According to HSE06+SOC, the SiGe (Ge fraction 0.84375)/SiGe (Ge fraction 0.5) interface (substrate: Ge(001)) has a conduction band discontinuity ΔEc (positive if higher in Si₀.₅Ge₀.₅) of -0.366 eV, a valence band discontinuity ΔEv (positive if higher in Si₀.₁₅₆₂₅Ge₀.₈₄₃₇₅) of 0.190 eV, a calculated energy gap of Si₀.₁₅₆₂₅Ge₀.₈₄₃₇₅ of 0.844 eV and a calculated energy gap of Si₀.₅Ge₀.₅ of 0.668 eV.

At the a dielectric-dependent hybrid+SOC level, the β-(Al₀.₂₅Ga₀.₇₅)₂O₃/β-Al₁.₅In₀.₂₅Ga₀.₂₅O₃ interface (substrate: β-Ga₂O₃(001)) shows a conduction band discontinuity ΔEc (positive if higher in β-Al₁.₅In₀.₂₅Ga₀.₂₅O₃) of 0.520 eV, a calculated energy gap of β-(Al0.25Ga0.75)2O3 of 5.391 eV and a calculated energy gap of β-Al₁.₅In₀.₂₅Ga₀.₂₅O₃ of 6.210 eV.

According to HSE06+SOC, ZnSe/Si0.03125Ge0.90625Sn0.0625 on Ge(110) (remark: this method failed a lab check: barrier for electrons) has a conduction band discontinuity ΔEc (positive if higher in Si₀.₀₃₁₂₅Ge₀.₉₀₆₂₅Sn₀.₀₆₂₅) of -0.133 eV.

According to HSE06+SOC, the InAlAs (In fraction 0.875)/AlGaSb (Al fraction 0.0625) interface (substrate: In₀.₁₂₅Ga₀.₈₇₅Sb(001)) has a conduction band discontinuity ΔEc (positive if higher in Al₀.₀₆₂₅Ga₀.₉₃₇₅Sb) of 0.712 eV, a valence band discontinuity ΔEv (positive if higher in In₀.₈₇₅Al₀.₁₂₅As) of -0.533 eV, a calculated energy gap of In₀.₈₇₅Al₀.₁₂₅As of 0.356 eV and a calculated energy gap of Al₀.₀₆₂₅Ga₀.₉₃₇₅Sb of 0.535 eV.

At the HSE06+SOC level, GaAs/In0.625Ga0.375P on GaAs(110) shows a conduction band discontinuity ΔEc (positive if higher in In₀.₆₂₅Ga₀.₃₇₅P) of 0.070 eV, a valence band discontinuity ΔEv (positive if higher in GaAs) of 0.386 eV, a calculated energy gap of GaAs of 1.304 eV and a calculated energy gap of In₀.₆₂₅Ga₀.₃₇₅P of 1.761 eV.

According to a dielectric-dependent hybrid+SOC, the SrHf₀.₇₅Ti₀.₂₅O₃/CaZrO₃ interface (substrate: KTaO₃(001)) (remark: this method failed a lab check: barrier for electrons) has a conduction band discontinuity ΔEc (positive if higher in CaZrO₃) of 1.100 eV.

According to HSE06+SOC, In0.6875Al0.0625Ga0.25P/In0.375Al0.125Ga0.5As0.9375Sb0.0625 on GaAs(110) has a conduction band discontinuity ΔEc (positive if higher in In₀.₃₇₅Al₀.₁₂₅Ga₀.₅As₀.₉₃₇₅Sb₀.₀₆₂₅) of -0.213 eV, a valence band discontinuity ΔEv (positive if higher in In₀.₆₈₇₅Al₀.₀₆₂₅Ga₀.₂₅P) of -0.637 eV, a calculated energy gap of In₀.₆₈₇₅Al₀.₀₆₂₅Ga₀.₂₅P of 1.797 eV and a calculated energy gap of In₀.₃₇₅Al₀.₁₂₅Ga₀.₅As₀.₉₃₇₅Sb₀.₀₆₂₅ of 0.946 eV.

According to a dielectric-dependent hybrid+SOC, the KSbO₃/BiAlO₃ interface (substrate: LSAT(001)) (remark: this method failed a lab check: barrier for electrons) has a conduction band discontinuity ΔEc (positive if higher in BiAlO₃) of 1.925 eV.